First-principles data

compound  space group  case  method  D(E) averaged from about 0.2 eV below to about 0.2 eV above EF [states/eV per atom]
trigonal V2Ru  P-3m1  (0001) slab, 13.3 Å slab  r2SCAN meta-GGA  0.848
W2Mo3  -  (110)-cut slab, roughly 9 Å in thickness, outermost Mo sites occupied by Nb  HSE06 hybrid DFT  0.569